trigonal Te, Ti at an interstitial site (Ti<sub>i</sub>) / DD-RSH-CAM / distance from the Ti atom to its nearest neighbour, Te (charge +2) 2.85 Å / distance from the Ti atom to its nearest neighbour, Te (charge +1) 2.68 Å